O_i at the asymmetric 77° GB (9 5̄ 4̄ 3̄)/(3̄ 8 5̄ 7̄), hcp Ru, site ranked 10 of 116 from the most stable by a learned potential, 1.09 solute atoms per nm² | PBEsol + Landauer transport (remark: the same calculation in r2SCAN missed its lab check on pure metals' clean boundaries) | specific resistance added to the clean boundary's 0.026 fΩ m² | specific resistance 0.732 fΩ m² | mean electron reflection probability (incident from the (9 -5 -4 -3) grain) 51.9 % | mean electron reflection probability (incident from the (-3 8 -5 -7) grain) 55.5 % | Landauer conductance per area 0.7337 ×10¹⁵ S/m²
antipolar o-HfO₂ (Pbca), clamped to the polar phase's (111) plane at 0% biaxial strain, in its own lowest orientation | r2SCAN+rVV10 | volume per cation site 32.97 Å³ | mean in-plane stress (positive if tensile) 1.0 GPa
amorphous form of InGaZnO₄, O atom (neighbours Ga at 1.85 Å (which has 4 O), Zn at 2.05 Å (5 O), In at 2.17 Å (5 O), In at 2.42 Å (5 O)), defect-free, quenched sample 6 | LAK ΔSCF on r2SCAN geometries (remark: not checked against measurements; a learned potential made the glass) | core-level O 1s binding-energy shift (relative to its element's mean in the defect-free film) 0.16 eV
gas-phase dissociative electron attachment e⁻ + Si(iBu)F2 → SiF2⁻ + iBu | B2GP-PLYP-D3(BJ)//ωB97X-D3(BJ) (remark: not checked against measurements) | thermochemical threshold energy at 0 K 1.40 eV
Si, complex formed by nitrogen in an interstitial position and a germanium substitutional (Nᵢ–Ge(Si)), charge 0, spin 1/2, about Cs symmetry, nucleus: Si with 1 N at 1.76 Å, 2 Si at 2.33 Å and 1 Ge at 2.49 Å, 3.0 Å from the atom with the most spin | HSE06 (remark: the isotropic part lacks core polarization) | principal ²⁹Si hyperfine value (smallest in size) -52.0 MHz | principal ²⁹Si hyperfine value (middle in size) -52.9 MHz | principal ²⁹Si hyperfine value (largest in size) -56.9 MHz
S1 Tl1 (R3̄m, rhombohedral), r2SCAN structure | PBEsol (remark: without dispersion, so weakly bound layers or chains may lie too far apart; it has a gap, or nearly one, in some functional, so may be no metal) | mean Fermi velocity 5.11 ×10⁵ m/s
Y,F-codoped t-ZrO₂ (P42/nmc) with 6.25% Y on the cation sublattice and 3.12% F on the anion sublattice, stress-free, one quasi-random Zr30Y2O62F2 cell | r2SCAN+rVV10 | density 6.028 g/cm³ | effective polar phonon frequency 205 cm-1
gas-phase reaction LaCl2 → LaCl + Cl | a collision-limit estimate on CCSD(T)//PBE0-D3(BJ) (remark: not checked against measurements; a ground state's spin is unsure) | log10 of an upper bound on the high-pressure rate constant in s⁻¹ (200 °C) -38.0 | log10 of an upper bound on the high-pressure rate constant in s⁻¹ (300 °C) -28.7 | log10 of an upper bound on the high-pressure rate constant in s⁻¹ (400 °C) -22.1
reaction H₂* + I* → HI* + H* on N/Ti-terminated TiN(100) | RPBE//rev-vdW-DF2 (remark: no saddle, and the path may rise further; the top lies below the separated reactants or products) | energy of the proposed path's top above the separately adsorbed reactants 1.83 eV
gaseous NbF4(NHMe)⁺, doublet, cation of: tetrafluoro(methylamido)niobium | ωB97X-D3(BJ) (remark: the ion is at best metastable) | zero-point energy 1.692 eV
AsH₃/α-cristobalite SiO₂(101), surface groups: 2.4 OSiMe3 nm⁻² + 2.4 OH nm⁻², coverage 0.61 per nm², intact | rev-vdW-DF2//r2SCAN+rVV10 (remark: not checked against measurements; one of several forms of this termination) | adsorption energy (negative if bound) -0.28 eV
bare tungsten(110), reaction Hf(NMe2)4 → C8H23HfN4* + H* (by C-H scission; Hf(NMe2)4 = tetrakis(dimethylamido)hafnium) at a full inhibitor layer of butanethiol (bound by BuSH → C4H9* + S* + ½ H2; 2.7 per nm²), less one molecule per cell,, 1.48 nm² cell | optB88-vdW//r2SCAN+rVV10 (remark: not checked against measurements) | reaction energy (from the separated reactants to the adsorbed products) -1.23 eV
bare molybdenum(110), reaction Mo(NtBu)2(NMe2)2 → Mo(NtBu)2(NMe2)* + NMe2* (Mo(NtBu)2(NMe2)2 = bis(tert-butylimido)bis(dimethylamido)molybdenum) at a full inhibitor layer of 3-hexyne (bound by hexyne → C6H9* + ½ H2; 3.3 per nm²), less one molecule per cell,, 1.54 nm² cell | optB88-vdW//r2SCAN+rVV10 (remark: not checked against measurements; a product has no bond to the surface, and might desorb) | reaction energy (from the separated reactants to the adsorbed products) -0.29 eV
metathesis reaction MoF₆ + AlH(CH₃)₂ → MoHF₅ + Al(CH₃)₂F in the gas phase | r2SCAN-D4//ωB97X-D3(BJ) (remark: not checked against measurements) | transition-state enthalpy at 298 K (relative to the separated reactants, singlet path, step 1 of 2) -14.5 kJ/mol
Si₃N₄(0001) (β phase, NH₂: 6.0 nm⁻², NH: 6.0 nm⁻²), C atom (in C5H7O2, which has no bond to the surface; bonded to 3 H and C; one of 2 alike) of reacted acetylacetone (enol) (split into C5H7O2 (with no bond to the surface) and H (on N)), coverage 0.67 per nm² | r2SCAN on r2SCAN+rVV10 geometries (remark: other products may be lower) | Bader charge of C (ground state) -0.03 e | Bader charge of C (with the core hole, counting its charge) -1.09 e | adsorbate's gain of Bader electrons with the core hole (which overstates the charge transfer) 0.07 | range of the initial-state C 1s shifts over the like atoms (highest less lowest) 0.09 eV
gas-phase oxidative addition Pt(CH3)2(cod) + SiH4 → PtH(SiH3)(CH3)2(cod), cod: 1,5-cyclooctadiene | transition-state theory with Eckart tunneling on PW6B95-D3(BJ)//ωB97X-D3(BJ) (remark: the same calculation in ωB97M-V missed its lab check on rates; may be far slower at low pressure) | log10 of the rate constant in cm³ molecule⁻¹ s⁻¹ (100 °C, high-pressure limit) -23.2 | log10 of the rate constant in cm³ molecule⁻¹ s⁻¹ (200 °C, high-pressure limit) -21.3 | log10 of the rate constant in cm³ molecule⁻¹ s⁻¹ (300 °C, high-pressure limit) -19.9 | log10 of the rate constant in cm³ molecule⁻¹ s⁻¹ (400 °C, high-pressure limit) -19.0
the reaction vtms* → Si(CH3)2(CHCH2)* + CH3* on Cu(111), vtms: vinyltrimethylsilane, SiC5H12 | RPBE//rev-vdW-DF2 (remark: the reactant is unbound in this method, so this means little) | activation barrier from the adsorbed reactant 1.84 eV
the aqueous cleavage of the Si-O bond of Si(OH)-O at a corner of the cube Si8O12, whose other corners bear H (a cluster model of SiO2) by water, 3 further explicit waters, in pure water, associative path | LC-ωPBE-D3(BJ)/SMD//B3LYP-D4 (remark: this method missed its lab check) | Gibbs energy barrier at 25 °C (largest rise from the reactants or any minimum reached first) 96.0 kJ/mol | log10 of the Eyring rate per bond in s⁻¹ (25 °C, in pure water) -4.0
amorphous indium gallium zinc oxide with an atomic ratio of In:Ga:Zn = 10:1:1, In atom (bonded to 6 O; 3.74 Å from the defect) at interstitial H (charge -1; as a hydroxyl; nearest metals Zn at 2.3 Å, Ga at 2.4 Å, In at 2.6 Å, In at 2.6 Å and In at 2.9 Å) | r²SCAN (remark: not checked against measurements; a learned potential made the glass; it may ionize in a larger cell; metals trap two of the electrons, and in HSE06 such forms are almost never as stable as charge +1; includes a lasting rearrangement of the glass; without the cell's charged background, about 0.2 eV higher per unit of positive charge; with the core hole its sign may differ) | initial-state In 1s binding-energy shift (relative to its element's mean in the defect-free film) -0.33 eV | initial-state In 1s binding-energy shift (relative to the same atom without the defect) 0.19 eV
Pd grown pseudomorphically on V(100) | r2SCAN+rVV10 | biaxial misfit strain (positive if stretched) (against its own fcc (100)) 8.2 % | biaxial misfit strain (positive if stretched) (against bcc (100) at the same volume per atom) -3.6 %
amorphous Al₂O₃ with 7.2×10¹⁴ F atoms/cm², reaction Al(NMe2)3* → Al vacancy + Al(NMe2)3(g) at a top Al atom (originally bonded to 2 O and 2 F), 1.11 nm² cell | rev-vdW-DF2//r2SCAN+rVV10 (remark: not checked against measurements; a state may be metastable; one patch of a glass that a learned potential made; the surface is metastable, as it has a lower form) | desorption energy of the etch product 2.70 eV
AlN(101̄0) with 1 ML of NH₂ on Al and 1 ML of H on N (1 ML = one per top-layer atom of that element), N atom (in AlClH2N; bonded to 2 H and Al; accepting 2 H bonds from N, donating an H bond to N) of the adsorbed product of the step N-AlMeCl* + NH3 → N-AlCl(NH2)* + CH4 (earlier: AlMe2Cl monomer binds at N-H and loses Me as CH4), coverage 1.08 per nm² | r2SCAN on r2SCAN+rVV10 geometries (remark: the product may have lower forms) | Bader charge of N (ground state) -1.63 e | Bader charge of N (with the core hole, counting its charge) -1.41 e | adsorbate's gain of Bader electrons with the core hole (which overstates the charge transfer) 0.20